DFT results

| Compound | Functional | Remark | log10 of the site-normalized backward rate constant in s⁻¹ at unit coverages, 300 °C |
|---|---|---|---|
| Rh(PF3)* → Rh* + PF3* on the Rh(100) surface | harmonic transition-state theory on rev-vdW-DF2 | this method missed its lab check on barriers; the saddle is mainly another motion than the bond's breaking | 10.9 |